Calculated properties

[r²SCAN+rVV10 with HSE06 band edges] cubic NbN(100) on a tetragonal CuAlSe2(110) substrate (remark: this method failed a lab check: a barrier's change between two metals on one substrate): electron barrier = 1.03 eV, hole barrier = 1.28 eV